Within r2SCAN meta-GGA, the (021) surface of Mn3Co [Cmcm] is found to have a surface energy of 1.97 J/m².
Within r2SCAN+rVV10, a Na2PdSe2(011) slab [Cmc21] (remark: may be polar) is found to have a surface energy of 0.57 J/m².
Within r2SCAN+U, a murdochite-type Ni6MnO8(311) slab [Fm-3m] (remark: may be polar) is found to have a surface energy of 1.87 J/m².
Within r2SCAN+rVV10, the (10-10) surface of Ca5Sb3 [P63/mcm] is found to have a surface energy of 0.79 J/m².
Within r2SCAN meta-GGA, the (010) surface of Y3Si [Pnma] is found to have a surface energy of 1.17 J/m².
a CuNi3O4(010) slab [Cmmm] was studied in r2SCAN+U, where its surface energy equals 0.90 J/m².
a K3SiTe3(001) slab [C2/m] was studied in r2SCAN meta-GGA, where its surface energy equals 0.27 J/m².
Within r2SCAN meta-GGA, a ZrNb7(10-14) slab [R-3m] is found to have a surface energy of 2.35 J/m².